{"compound": "Ni2FeS4", "space_group": "Fd-3m", "method": "r2SCAN", "3d-projected electron count per Ni site in the occupied bands": 8.5, "centroid of the occupied Ni 3d PDOS (EF = 0) [eV]": -2.53, "3d-projected electron count per Fe site in the occupied bands": 6.3, "centroid of the occupied Fe 3d PDOS (EF = 0) [eV]": -3.42, "3p-projected electron count per S site in the occupied bands": 4.7, "centroid of the occupied S 3p PDOS (EF = 0) [eV]": -3.75}
{"compound": "Tl2AgNpBr8", "space_group": "P2/m", "method": "r²SCAN+U", "absolute local spin moment on Np including SOC [Bohr magnetons]": 2.86, "total spin moment M_spin with spin–orbit coupling (SOC) [μB per formula unit]": 3.12}